Computed values

At the r2SCAN with semicore states level, a Ga atom (bonded to 5 O at 1.85 to 2.29 Å) in a-InGaZnO (In:Ga:Zn = 2:3:1) (defect-free, quenched sample 8) (remark: such values missed their lab check; a learned potential made the glass) shows a C_Q(⁷¹Ga) of 28.3 MHz.
According to LAK on r2SCAN geometries, a Ga atom (bonded to 5 O; 2.77 Å from the defect) at an O vacancy with one H 4.1 Å away (charge +1; as H on metal; the missing O was bonded to 3 Ga; the metals nearest to the vacant site are Ga at 2.2 Å, Ga at 2.6 Å, Ga at 2.9 Å, Ga at 3.1 Å and Ga at 3.1 Å) in amorphous In-Ga-O with In:Ga = 1:5 (remark: such values missed their lab check; a learned potential made the glass; the sign means little, as η is near 1) has a C_Q(⁷¹Ga) of -15.3 MHz.
At the LAK on r2SCAN geometries level, a Ga atom (bonded to 4 O; 2.47 Å from the defect) at interstitial H (charge -1; as a hydroxyl; nearest metals Ga at 2.4 Å, Ga at 2.5 Å, Ga at 2.6 Å, Ga at 2.6 Å and Ga at 2.9 Å) in amorphous Ga-Zn-O with Ga:Zn = 5:1 (remark: such values missed their lab check; a learned potential made the glass; metals trap two of the electrons; includes a lasting rearrangement of the glass) shows a C_Q(⁷¹Ga) of -30.6 MHz.
According to LAK on r2SCAN geometries, a Ga atom (bonded to 4 O; 3.37 Å from the defect) at interstitial H (charge +1; as a hydroxyl; nearest metals Ga at 2.4 Å, Ga at 2.6 Å, Zn at 2.6 Å, Ga at 2.6 Å and Zn at 3.2 Å) in amorphous Ga-Zn oxide (Ga:Zn = 2:1) (remark: such values missed their lab check; a learned potential made the glass) has a C_Q(⁷¹Ga) of -18.1 MHz.
According to r2SCAN with semicore states, a Ga atom (bonded to 5 O at 1.86 to 2.19 Å) in Ga<sub>2</sub>O<sub>3</sub> with an amorphous structure (defect-free, quenched sample 6) (remark: such values missed their lab check; a learned potential made the glass) has a C_Q(⁷¹Ga) of 9.2 MHz.
At the LAK on r2SCAN geometries level, a Ga atom (bonded to 5 O; 3.58 Å from the defect) at an O vacancy (charge +2; the missing O was bonded to 2 In and 1 Ga; nearest metals In at 2.3 Å, Ga at 2.7 Å, In at 2.8 Å, Ga at 3.1 Å and Ga at 3.3 Å) in a-InGaZnO (In:Ga:Zn = 1:4:1) (remark: such values missed their lab check; a learned potential made the glass; the sign means little, as η is near 1) shows a C_Q(⁷¹Ga) of 15.0 MHz.
At the LAK on r2SCAN geometries level, a Ga atom (bonded to 5 O; 2.96 Å from the defect) at interstitial H (charge -1; as a hydroxyl; nearest metals In at 2.6 Å, In at 2.6 Å, Ga at 2.7 Å, In at 2.7 Å and Ga at 3.0 Å) in a-InGaZnO (In:Ga:Zn = 3:2:1) (remark: such values missed their lab check; a learned potential made the glass; it may ionize in a larger cell; metals trap two of the electrons, and in HSE06 such forms are almost never as stable as charge +1) shows a C_Q(⁷¹Ga) of -16.5 MHz.
According to DFT-r2SCAN, a Ga atom (bonded to 4 O; 3.16 Å from the defect) at an O vacancy holding one H (charge +1; as H on metal; the missing O was bonded to 2 Ga and 1 Zn; nearest metals Ga at 1.5 Å, Ga at 2.1 Å, Zn at 2.3 Å, Ga at 3.3 Å and Ga at 3.4 Å) in amorphous Ga-Zn-O with Ga:Zn = 1:1 (remark: such values missed their lab check; a learned potential made the glass) has a C_Q(⁷¹Ga) of 16.3 MHz and a quadrupolar asymmetry parameter η<sub>Q</sub> of 0.39.